With r²SCAN on r²SCAN+rVV10 geometries, we obtain for a free-standing (10-10) film of 6 cation layers cut from wurtzite (P63mc) ZnO (2×1 cell, bare, doped with 1 Ga for Zn and 1 N for O per 34 Å² cell, dopants in the outermost cation layer) (remark: the same calculation in r2SCAN+rVV10 missed its lab check) a Ga segregation energy relative to the film center, negative when favorable of -0.744 eV per Ga.

Calculations on an unsupported (101) thin film of I41/amd anatase TiO2 with a thickness of 6 metal-atom layers (2×1 lateral cell (39 Å²), no adsorbates, 2 substitutional Ga at Ti sites and 1 V_O, dopants in the subsurface cation layer) with r²SCAN+rVV10 (remark: this method missed its lab check) yield a Ga segregation energy relative to the film center, negative when favorable of -0.006 eV per Ga.

Calculations on a free-standing (100) film of 6 cation layers cut from polar orthorhombic (Pca21) ZrO2 (polar axis c, 1×2 cell, bare, doped with 2 Ga for Zr and 1 O vacancy per 51 Å² cell, dopants in the outermost cation layer) with r²SCAN+rVV10 (remark: this method missed its lab check; the doped film is only metastable; the doped film is only metastable with the dopants in the middle) yield a Ga segregation energy relative to the film center, negative when favorable of -1.139 eV per Ga.